Simulation summary

Ga4InAlP4Sb2 (C2)
functional: PET-OMat-S (machine-learned potential)
polycrystalline shear modulus in the Voigt-Reuss-Hill approximation: 33.82 GPa
isotropic Young's modulus in the Voigt–Reuss–Hill (VRH) scheme: 85.38 GPa
highest zone-center phonon frequency of the computed cell: 391.2 cm-1
formation energy referenced to the Imm2 phases of InGa2P2Sb and AlGa2P2Sb: 0.026 meV atom⁻¹
VRH Poisson's ratio: 0.262
Vickers hardness predicted by an empirical model: 5.107 GPa

strontium manganese iodide Sr2MnI6 (P-31m)
functional: rVV10
polycrystalline shear modulus in the Voigt-Reuss-Hill approximation: 6.85 GPa
isotropic Young's modulus in the Voigt–Reuss–Hill (VRH) scheme: 17.92 GPa
elastic tensor component C11: 31.84 GPa
elastic tensor component C12: 10.52 GPa
elastic tensor component C13: 9.18 GPa
elastic tensor component C33: 21.76 GPa

yttrium indium copper oxide YInCu2O4 (P-6m2), 2:2 superlattice
functional: PET-OMAD-S+D3(BJ) (machine-learned potential)
polycrystalline shear modulus in the Voigt-Reuss-Hill approximation: 27.75 GPa
isotropic Young's modulus in the Voigt–Reuss–Hill (VRH) scheme: 77.71 GPa
VRH Poisson's ratio: 0.400
isotropic aggregate VP: 5.358 km/s
aggregate shear-wave velocity VS: 2.185 km/s
Debye temperature ΘD from the average sound velocity: 304.8 K

Sn4MgSe2Te3 (R3m)
functional: MACE-MPA-0 (machine-learned potential)
polycrystalline shear modulus in the Voigt-Reuss-Hill approximation: 14.76 GPa
isotropic Young's modulus in the Voigt–Reuss–Hill (VRH) scheme: 38.15 GPa
elastic tensor component C11: 55.99 GPa
elastic tensor component C12: 24.36 GPa
elastic tensor component C13: 21.73 GPa
elastic tensor component C33: 35.72 GPa